Simulation summary

| formula | space group | case | method | remark | result |
|---|---|---|---|---|---|
| amorphous-phase Ta30Al45C25 | - | melt-and-quench method | r2SCAN on PBEsol geometries | some light atoms bonded to each other; a learned potential made the glass | approximate fractional Ta character of the projected DOS at εF 79 %; approximate fractional Al character of the projected DOS at εF 12 %; approximate fractional C character of the projected DOS at εF 9 % |
| ruthenium silicide Ru2Si | Pnma, orthorhombic | paired Ru and Si vacancies | RPBE | the same calculation in r2SCAN missed its lab check on diffusion in compounds; its lowest form is 2 × Ru vacancy plus Ru on Si's site | defect formation energy (effective), E_f^eff, for the on-stoichiometry crystal at 300 °C 3.23 eV |
| m-hafnia | - | N substituting for O (N_O), charge 0, spin 1/2, on the O site with 3 Hf at a mean 2.08 Å, about C1 symmetry, nucleus: Hf with 6 O at 2.05 to 2.27 Å and 1 N at 2.11 Å, 2.11 Å from the atom with the most spin | r2SCAN on HSE06 geometries | this charge is never the stable one; the isotropic part lacks core polarization | isotropic component of the ¹⁷⁷Hf hyperfine tensor -25.5 MHz; axial part (A∥ − A_iso)/2 of the ¹⁷⁷Hf hyperfine tensor 1.58 MHz |
| Bi-doped polar orthorhombic HfO2 (Pca2₁) with Bi on 6.25% of cation sites and charge-compensating vacancies on 1.56% of O sites | - | 0 GPa, Hf30Bi2O63 quasirandom supercell, single configuration | r2SCAN | not checked against measurements | Hill-averaged bulk modulus 202 GPa; G_VRH 106 GPa |
| amorphous Si3N4 film surface with NH2 and NH site densities of 4.3 and 4.3 nm⁻², respectively | - | reaction Ru(tmm)(CO)3 → Ru(tmm)(CO)2* + CO (Ru(tmm)(CO)3 = tricarbonyl(trimethylenemethane)ruthenium), cell footprint 1.16 nm² | ωB97M-V//r2SCAN+rVV10 | not checked against measurements; its edge-sharing tetrahedra may be unusually reactive; one patch of a glass that a learned potential made; the slab has a lower form | ΔE_rxn (separated reactants → adsorbed products) -0.16 eV; overall energy change of reaction from isolated reactants to isolated products 0.06 eV; E_des of the gaseous product 0.22 eV |
| Ga2O3 in the amorphous state | - | O atom (bonded to 3 Ga at 1.85 to 1.93 Å) (the lower in coupling of 2 such), no defects, quench #3 | HSE06 on r2SCAN geometries | such values missed their lab check; a learned potential made the glass | NQCC C_Q for ¹⁷O 5.61 MHz |
| CH2NC(CH3)NC/Ru(10-15) | - | - | optB88-vdW//rev-vdW-DF2 | the same calculation in rev-vdW-DF2 missed its lab check | formation energy w.r.t. CH4(g) + NH3(g) + H2(g) 3.44 eV |
| sphalerite zinc telluride | - | Mg interstitial (Mg_i) | G0W0 from r2SCAN + r2SCAN+rVV10 relaxation energies | a lower state may be missing; the guest may have taken a host atom's site; spin-orbit coupling matters here, and is left out; not converged with the cell's size; not checked against measurements | ε(+2/0) − Ev 1.48 eV |
| the Σ9 (114)[1-10] symmetric tilt grain boundary in fcc Al | - | - | r2SCAN | - | radius of the largest interstitial hole, to the nearest nucleus 2.20 angstrom |
| 2H-tungsten diselenide | - | Zn substituting for W (Zn_W) | r2SCAN+rVV10 with HSE06 band edges | a charge may not be stable | q_max (stable charge states) 1 e |
| α-germanium | - | substitutional Pt (Pt_Ge), total magnetization (μB): 1 for q = +1, 0 for q = 0 | HISS | the spin is unsure | mass-weighted atomic displacement between the relaxed +1 and 0 charge states 2.67 amu^½ Å; peak atomic displacement for the +1/0 charge-state pair 0.10 angstrom |
| bare W(110) | - | reaction HfCp(NMe2)3 → C11H22HfN3* + H* (by C-H scission; HfCp(NMe2)3 = (cyclopentadienyl)tris(dimethylamido)hafnium) at a full inhibitor layer of benzotriazole (bound by benzotriazole → C6H5N3*; 2.0 per nm²), 1.48 nm² cell | r2SCAN+rVV10 | not checked against measurements; an unconfirmed saddle | ETS relative to the separated reactants -0.06 eV; energy barrier with respect to the adsorbed state 1.19 eV; ΔE‡ shift of the TS level by the inhibitor (inhibited − uninhibited, best site on each) 3.15 eV |
| dissociative ionization of gas-phase CoOI by electron impact to give CoO⁺ + I + 2e⁻ | - | - | ωB97M-V//ωB97X-D3(BJ) | not checked against measurements | thermochemical threshold Eth(0 K) 11.33 eV |
| Si(111) covered with hydrogen except at the reacting site | - | band of the bend of SiH bonded to three Si (2 modes per cell) at the reacting site after the step PH3(g) → PH2* + H* (at two neighbouring top atoms (bare Si and bare Si)), cell covering 1.2 square nanometres | PBEsol | the product may have lower forms | intensity-weighted average harmonic wavenumber 590 1/cm |
| a-InGaZnO4 model prepared by cooling at 3 K/ps | - | O atom (bonded to 2 In and 1 Ga; 1.77 Å from the defect) at interstitial H (charge +1; as a hydroxyl; nearest metals In at 2.3 Å, Zn at 2.4 Å, Zn at 2.4 Å, Ga at 2.7 Å and In at 2.8 Å) | r2SCAN | not checked against measurements; a learned potential made the glass; includes a lasting rearrangement of the glass; without the cell's charged background, about 0.2 eV higher per unit of positive charge; with the core hole its sign may differ | initial-state O 1s core-level binding energy shift relative to the O average in the defect-free film -0.69 eV; initial-state oxygen 1s core-electron binding energy minus that of the same atom without the defect 0.17 eV |
| rutile TiO2 with 2 Ti replaced by Y and 1 oxygen vacancy in a supercell of 8 formula units | - | film orientation: (101), in-plane lattice: clamped to SnO2, space group: P1, configuration: lowest in energy found, axes: ideal rutile cell | PBEsol on r2SCAN+rVV10 geometries | this method missed its lab check | high-frequency dielectric constant along a 5.34; high-frequency relative permittivity ε∞ in the b direction 5.32; ε∞ (E ∥ c) 5.90 |
| BHCl* → BCl* + H* on Cu(111) | - | - | harmonic transition-state theory on RPBE//rev-vdW-DF2 | - | lg(k_fwd/s⁻¹) at 200 °C 10.0; lg(k_fwd/s⁻¹) at 300 °C 10.6; lg(k_fwd/s⁻¹) at 400 °C 10.9; log10 of the backward rate constant in site⁻¹ s⁻¹ at 300 °C and unit coverages 9.8 |
| Rh | Fm-3m | Hf on Rh's site | RPBE | the same calculation in PBEsol missed its lab check | diagonal component of the isotropic elastic dipole tensor, P11 = P22 = P33 (positive for lattice expansion) 9.0 eV |
| α-quartz silicon dioxide | P3221, trigonal | F-F pair (F_O–F_O), charge -1, spin 1/2, about C1 symmetry, nucleus: F with 1 Si at 1.58 Å, part of the defect, 3.09 Å from the atom with the most spin | r2SCAN on HSE06 geometries | this charge is never the stable one; in a test radical the isotropic part was over 25% off the all-electron value | isotropic ¹⁹F hyperfine coupling constant -0.73 MHz; axial component b of the fluorine-19 hyperfine interaction (A∥ = a_iso + 2b) 0.93 MHz |
| aqueous-phase conversion of [Ir(H2O)6]³⁺ to [IrCl(H2O)5]²⁺ by coordination of Cl⁻ and loss of H2O | - | - | DLPNO-CCSD(T)/CBS//B3LYP-D4 plus ωB97M-V/SMD solvation with no outer waters | the same calculation in ωB97M-V/SMD missed its lab check; the method's mean absolute error on like measurements is 9.5 log units; a structure keeps a stray imaginary mode | common logarithm of the equilibrium binding constant at 25 °C 18.9 |
| Cu_i in amorphous Ta2O5 | - | charge state +2, averaged over cells | r2SCAN | not checked against measurements; a learned potential made the glass | effective migration barrier over 10 Å, measured from the lowest site 1.61 eV |
| IrSi (iridium monosilicide) | Pnma, orthorhombic | freestanding 0.59-nm-diameter nanowire oriented along the [001] direction, wire stoichiometry Ir6Si6, 12 atoms in the 1D unit cell | RPBE on rescaled r2SCAN geometries | this method missed its lab check on elements' work functions; partly reconstructed from the ideal cut | WF 4.51 eV |
| gaseous SbO2Cl | - | name: chlorodioxoantimony | ωB97X-D3(BJ) | - | harmonic normal-mode frequency no. 1 of 6 counted from the lowest 169 1/cm; harmonic normal-mode frequency no. 2 of 6 counted from the lowest 172 1/cm; harmonic normal-mode frequency no. 3 of 6 counted from the lowest 214 1/cm; harmonic normal-mode frequency no. 4 of 6 counted from the lowest 407 1/cm; harmonic normal-mode frequency no. 5 of 6 counted from the lowest 870 1/cm; harmonic normal-mode frequency no. 6 of 6 counted from the lowest 932 1/cm |
| dissociative attachment process e + Sc(SiH3)Cl2 → Cl + Sc(SiH3)Cl⁻ in the gas phase | - | - | r2SCAN-D4//ωB97X-D3(BJ) | not checked against measurements | thermochemical threshold Eth(0 K) 3.86 eV |